Simulation summary

Task: estimate the HISS result for amorphous indium magnesium oxide (In:Mg = 5:1 in atomic ratio) with interstitial hydrogen (145-atom sample no. 5, Fermi level at the conduction band minimum, against ½H2) (remark: a learned potential made the glass; not checked against measurements).
Answer: ΔEf of the most stable configuration among the sites, q = +1 -1.29 eV, defect formation energy at the lowest-energy site (q = -1, only the hydride counted for q = -1) 0.60 eV and formation energy E_f at the most favorable site for OH with two neighboring trapped electrons at charge -1 0.29 eV

Q: What does HISS give for H interstitial in 3:1:2 (In:Si:Zn) amorphous In-Si-Zn oxide (145-atom sample no. 3, Fermi level at the conduction band minimum, against ½H2) (remark: a learned potential made the glass; not checked against measurements)?
A: The ΔEf of the most stable configuration among the sites, q = +1 is -0.61 eV, the defect formation energy at the lowest-energy site (q = -1, only the hydride counted for q = -1) is -0.28 eV and the formation energy E_f at the most favorable site for OH with two neighboring trapped electrons at charge -1 is -0.67 eV.

Q: What does HSE06 (relaxed in HSE06) give for amorphous indium tungsten oxide (In:W = 14:1 in atomic ratio) with interstitial hydrogen (mean over samples, Fermi level at the conduction band minimum, against ½H2) (remark: a learned potential made the glass; not checked against measurements; single trapped electrons weren't searched, and may be lower in hybrids)?
A: The ΔEf of the most stable configuration among the sites, q = +1 is -1.42 eV and the defect formation energy at the lowest-energy site (q = -1, only the hydride counted for q = -1) is 0.87 eV.